DFT results

Formula  System  Method  Remark  Bader charge on the attacked Y atom [e]  Bader effective charge of the departing O atom [e]  net Bader charge on the reacting molecule's N [e]  AIM charge on the hydrogen atom being transferred [e]
Y<sub>2</sub>O<sub>3</sub> (amorphous)  reaction Y-O + NH3 → Y-NH2 + H-O of one molecule with one Y-O bond, at one 2.33 Å bond picked for a low product, with the attacked Y bonded to 7 O, and the leaving O to 4 Y at angles of 103°, 132° and 139° to the bond, with the molecule beside it, before it reacts  r²SCAN+rVV10  a learned potential made the glass; other bonds change too  2.19  -1.43  -1.43  0.43